Calculated properties

Within DFT-PBE, MoNiSi in No. 216 is found to have an E_form of 0.02 eV/atom.
Within WC, BiC2Nb in No. 186 (remark: doubtful: it includes the strain energy of another functional's geometry) is found to have an E_form of 0.78 eV/atom.
Cd3O8Sn5 in No. 8 was studied in rVV10, where its E_form equals -1.22 eV/atom.
Within DFT-PBEsol, La5N4P in No. 12 is found to have an E_form of -1.36 eV/atom.
CsO6W2 in No. 227 was studied in DFT (LDA) (remark: doubtful: it includes the strain energy of another functional's geometry), where its E_form equals -2.60 eV/atom.
C2GeSnV2 in No. 156 was studied in rSCAN (remark: doubtful: it includes the strain energy of another functional's geometry), where its E_form equals 0.29 eV/atom.
AlGa3N6Sc2 in No. 8 was studied in DFT-PBE, where its E_form equals -0.75 eV/atom.
Within DFT (r2SCAN), CdGeLa2 in No. 38 (remark: doubtful: it includes the strain energy of another functional's geometry) is found to have an E_form of -0.64 eV/atom.
Within DFT-PBE, SZn in No. 156 is found to have an E_form of -0.80 eV/atom. When SZn (phase not stated) is measured, the formation enthalpy is -205.98 kJ/mol, or -1.0674 eV/atom (298.15 K).
Within DFT-PBE, AgCu3OS in R3m is found to have an E_form of -0.25 eV/atom.
Within PBE+D3, C4PbSi3 in No. 38 (Imm2 order) (remark: doubtful: it includes the strain energy of another functional's geometry) is found to have an E_form of 0.32 eV/atom.
Within PET-OMAD-S (machine-learned potential), Ba2ZrTiSe6 in P-3m1 is found to have an E_form of -1.57 eV/atom.
Within PET-OMat-S (machine-learned potential), BiIn in No. 194 is found to have an E_form of 0.08 eV/atom.
Within PBE+D3(BJ), CuGaO2 in No. 107 is found to have an E_form of -0.80 eV/atom.
NbO6Pb2Ru in No. 123 was studied in DFT-PBEsol (remark: doubtful: it includes the strain energy of another functional's geometry), where its E_form equals -1.60 eV/atom.
Ga4TeSe2S in R3m was studied in PBE+D3(BJ), where its E_form equals -0.50 eV/atom.